HISS predicts that tantalum on the hafnium site in monoclinic HfO₂ (P2₁/c) (μ_tot(q = 0) = 1 μB, μ_tot(q = -1) = 2 μB) (remark: the host also self-traps holes; such values missed their lab check) has a vertical emission energy for radiative capture of a hole by the defect in charge state -1 of 4.91 eV.